DFT results

Crystal	Symmetry	System	Method	Remark	Result
Co4GaGe3	R3	-	r2SCAN	-	heat of formation -0.09 eV per atom
orthorhombic Mg₂Pt₂W₃MoS₁₆	Cmm2, #35	-	r²SCAN+rVV10	-	crystallographic density D_x 4.15 g/cm^3; energy relative to competing phases 279 meV per atom; cohesive energy (E_coh) 4.60 eV per atom
monoclinic NaAgAuTaO₄	P2/c, #13	-	HSE06	-	computed electronic band gap 2.76 eV
tetragonal MgRuAl₂	P4/mmm, #123	-	r2SCAN	-	shear modulus G 73.8 GPa; tensile modulus 181 GPa
orthorhombic YHO	Pnma, #62	-	an optimally tuned hybrid (PBE-based, with a spin-orbit correction)	-	offset of the lowest direct gap above the band gap, calculated with the optimally tuned hybrid 0.77 eV
rhombohedral HfSi₂P₄	R3̄m, #166	-	r2SCAN	-	crystallographic density D_x 4.12 g/cm^3; cohesive energy (E_coh) 4.65 eV per atom; DOS at E_F 0.157 per eV per atom
OsRh2Ir2Pt	P4mm	-	r2SCAN	-	heat of formation -0.01 eV per atom
triclinic Sr₂₄MnNbW₆N₃₂(100) surface	P1, #1	spin-unpolarized	r2SCAN	may be polar	surface energy γ 0.74 J/m2
stillwellite-type BaBPO₅	-	-	r²SCAN+rVV10	-	heat of formation -2.95 eV per atom
tetragonal ZrGeSi	I4₁/amd, #141	-	r2SCAN	-	shear modulus G 89 GPa; tensile modulus 216 GPa
cubic Nd₂Ge₂O₇	Fd3̄m, #227	-	r2SCAN	-	heat of formation -2.70 eV per atom
orthorhombic Ni₂PtGa₃(103) surface	P2₁2₁2₁, #19	spin-unpolarized	r2SCAN	-	surface energy γ 1.54 J/m2